Calculated properties

Calculations on a C dopant on an Al site neighboring the H interstitial in alpha-Al2O3 [R-3c] (charge +1, spin 1/2, about C1 symmetry, nucleus: Al with 6 O at 1.76 to 2.17 Å, 3.14 Å from the atom with the most spin) with PBEsol on HSE06 geometries (remark: this charge is never the stable one; the isotropic part lacks core polarization) yield an isotropic ²⁷Al hyperfine coupling a of 19.2 MHz and an axial ²⁷Al hyperfine coupling b (A∥ = a + 2b) of 1.57 MHz.
With PBEsol on HSE06 geometries, we obtain for a Si dopant on a N site in wurtzite AlN [P63mc] (charge +2, spin 3/2, about C3v symmetry, nucleus: Al with 3 N at 1.84 Å and 1 Si at 2.39 Å, 2.39 Å from the atom with the most spin, mean of 3 alike) (remark: the isotropic part lacks core polarization) an isotropic ²⁷Al hyperfine coupling a of 17.5 MHz and an axial ²⁷Al hyperfine coupling b (A∥ = a + 2b) of 6.33 MHz.
Calculations on Al on Si's site next to Au on Si's site in diamond cubic Si [Fd-3m] (charge -1, spin 1/2, about Cs symmetry, nucleus: Al with 3 Si at 2.43 to 2.44 Å and 1 Au at 2.53 Å, part of the defect, 3.77 Å from the atom with the most spin) with DD-PBE0 on HSE06 geometries (remark: the isotropic part lacks core polarization) yield an isotropic ²⁷Al hyperfine coupling a of -8.95 MHz and an axial ²⁷Al hyperfine coupling b (A∥ = a + 2b) of -0.78 MHz.
Calculations on Al on Hf's site next to a vacancy of O in monoclinic HfO2 [P21/c] (charge 0, spin 1/2, on the O site with 3 Hf at a mean 2.08 Å, about C1 symmetry, nucleus: Al with 5 O at 1.84 to 2.05 Å, part of the defect, 4.31 Å from the atom with the most spin) with r2SCAN on HSE06 geometries (remark: the isotropic part lacks core polarization) yield an isotropic ²⁷Al hyperfine coupling a of 38.7 MHz and an axial ²⁷Al hyperfine coupling b (A∥ = a + 2b) of 2.49 MHz.
Calculations on an Al dopant on a Ga site neighboring a Zn vacancy in Ga1 In1 O4 Zn1 [P2/m] (Ga and Zn ordered in rows, charge -1, spin 1/2, about C1 symmetry, nucleus: Al with 5 O at 1.81 to 1.99 Å, part of the defect, 3.98 Å from the atom with the most spin) with DD-PBE0 on HSE06 geometries (remark: this charge is never the stable one; the isotropic part lacks core polarization) yield an isotropic ²⁷Al hyperfine coupling a of -0.22 MHz and an axial ²⁷Al hyperfine coupling b (A∥ = a + 2b) of 0.27 MHz.
With HSE06, we obtain for an Al dopant on a Si site neighboring a N vacancy in β-Si3N4 (charge -1, spin 1/2, on the N site with 3 Si at a mean 1.73 Å, about Cs symmetry, nucleus: Al with 3 N at 1.87 to 1.89 Å, part of the defect, 2.72 Å from the atom with the most spin) (remark: the isotropic part lacks core polarization) an isotropic ²⁷Al hyperfine coupling a of -47.5 MHz and an axial ²⁷Al hyperfine coupling b (A∥ = a + 2b) of 6.60 MHz.
Calculations on an Al dopant on a La site in hexagonal La2O3 [P-3m1] (charge -1, spin 1/2, about Cs symmetry, nucleus: Al with 4 O at 1.79 to 1.81 Å, part of the defect, 3.92 Å from the atom with the most spin) with r2SCAN on HSE06 geometries (remark: the cell is far too small for this state; the isotropic part lacks core polarization) yield an isotropic ²⁷Al hyperfine coupling a of 14.7 MHz and an axial ²⁷Al hyperfine coupling b (A∥ = a + 2b) of 0.41 MHz.
Calculations on an Al dopant on a Si site neighboring a N vacancy in sinoite (Si2N2O) (charge -1, spin 1/2, about C1 symmetry, nucleus: Al with 1 O at 1.73 Å and 2 N at 1.85 to 1.86 Å, part of the defect, 2.69 Å from the atom with the most spin) with DD-PBE0 on HSE06 geometries (remark: the isotropic part lacks core polarization) yield an isotropic ²⁷Al hyperfine coupling a of -42.0 MHz and an axial ²⁷Al hyperfine coupling b (A∥ = a + 2b) of 5.31 MHz.